DFT results

formula & symmetry & case & functional & remark & result \\
\hline
an extra Li atom in amorphous Al2O3 & - & charge +1, Fermi level at mid-gap, mean over cells' lowest sites & r2SCAN+rVV10 on r2SCAN geometries & not checked against measurements; a learned potential made the glass & heat of solution relative to bulk Li -2.22 eV; solution energy relative to a free Li atom -3.84 eV \\
H-covered Ge(001)-2×1, strained by +1.5% in its plane & - & reaction H* + H* → H2(g) (recombinative desorption; both atoms leave one Ge atom) with both atoms from the first of two neighbouring top atoms that aren't dimerised (GeH-H and GeH-H), 2.64 nm² cell & rev-vdW-DF2//r2SCAN+rVV10 & not checked against measurements; includes a rearrangement after desorption & E$_{des}$ of the gaseous product -0.12 eV \\
low-density a-InGaZnO$_{4}$ (ρ = 4.75 g/cm³) & - & In atom (neighbours O at 2.04, 2.06, 2.13, 2.18 and 2.31 Å; nearest metal Ga at 2.92 Å; 4.5 Å from the defect) at an O vacancy (charge +1; the missing O was bonded to 1 In and 3 Zn; nearest metals In at 2.1 Å, Zn at 2.1 Å, Zn at 2.4 Å, Zn at 3.0 Å and Zn at 3.1 Å) & HSE06 on r2SCAN geometries & not checked against measurements; a learned potential made the glass; it may ionize in a larger cell; this method's Ga and In couplings were 30 to 70% too small in two measured radicals; the isotropic part lacks core polarization; this form is never the stable one in HSE06 & A$_{iso}$(¹¹⁵In) 246 MHz; ¹¹⁵In hyperfine coupling tensor principal component (smallest in magnitude) 241 MHz; ¹¹⁵In hyperfine interaction along the principal axis of second-strongest coupling 242 MHz; largest-magnitude principal value of the ¹¹⁵In hyperfine tensor 254 MHz \\
SiH(a) → H(a) + Si(a) dissociation step on the Mo(321) facet & - & - & harmonic transition-state theory on optB88-vdW//rev-vdW-DF2 & the same calculation in rev-vdW-DF2 missed its lab check on barriers & log10 of the forward rate coefficient in s⁻¹ at 200 °C 12.8; log10 of the forward rate coefficient in s⁻¹ at 300 °C 12.9; log10 of the forward rate coefficient in s⁻¹ at 400 °C 12.9; log10(k$_{rev}$/s⁻¹) at 300 °C, per site at unit coverages 6.9 \\
gaseous Al(CH2tBu)Cl2 & - & name: dichloro(neopentyl)aluminium & PBE0-D3(BJ)//ωB97X-D3(BJ) & - & vertical ionization potential 9.85 eV; IP_ad 8.97 eV \\
substitution of NH$_{3}$ for H$_{2}$O in aqueous [Pt(NH$_{3}$)$_{3}$(H$_{2}$O)]²⁺ to form [Pt(NH$_{3}$)$_{4}$]²⁺ & - & - & PBE0-D3(BJ)/SMD//B3LYP-D4 with no outer waters & the same calculation in ωB97M-V/SMD missed its lab check; the method's mean absolute error on like measurements is 8.8 log units & log10 of the complex formation constant at 25 °C 12.9 \\
gaseous RhOI & - & name: iodooxorhodium & CCSD(T)//ωB97X-D3(BJ) & not checked against measurements; spin-contaminated; probably a little low, as the bonds to iodine come out too short & vertical electron affinity 2.49 eV \\
a-HfO$_{2}$ with an OH site density of 6.7 sites/nm² & - & hexafluoroacetylacetone (enol) adsorbed, 1.19 nm² supercell & HSE06-D3(BJ)//r2SCAN+rVV10 & not checked against measurements; one patch of a glass that a learned potential made & molecular adsorption energy (negative if bound) -1.10 eV \\
surface reaction MoCl$_{5}$_ads + H_ads → MoCl$_{4}$_ads + HCl_ads on Si-terminated tetragonal MoSi$_{2}$(112) & - & - & rev-vdW-DF2 & this method puts whole depositions too far uphill & reaction energy for separately adsorbed reactants and products 1.25 eV \\
Rh & Fm$\bar{3}$m & self-supporting film (orientation (110), thickness 0.67 nm), thickness: 5 atomic layers, top-side adsorbate: ordered F at 9.8 atoms/nm², temperature: 300 K, transport direction: [1$\bar{1}$0] & PBEsol on rescaled r2SCAN geometries & not checked against measurements; functionals differ widely on its moments & width-normalized ballistic conductance 14.7 G₀/nm; ballistic conductance per unit cross-sectional area 1.70 ×10¹⁵ S/m²; ballistic conductance per area normalized to the bulk value 0.730; electrical conductivity normalized to the bulk value for the same constant relaxation time 0.437; G$_{bal}$/G$_{bal}$,clean along the same crystal direction 0.913 \\
C$_{2}$H$_{4}$ + O → CH$_{2}$CH + OH reaction with all species adsorbed on Ru(10$\bar{1}$5) & - & - & optB88-vdW//rev-vdW-DF2 & the same calculation in rev-vdW-DF2 missed its lab check & activation barrier from reactants adsorbed at infinite separation 1.72 eV \\
gaseous CH2I2 & - & name: diiodomethane & CCSD(T)//ωB97X-D3(BJ) & not checked against measurements & adiabatic IE with rearrangement upon ionization 9.11 eV; vertical electron affinity 0.19 eV; EA (adiabatic, anion made up of loosely associated fragments) 1.13 eV \\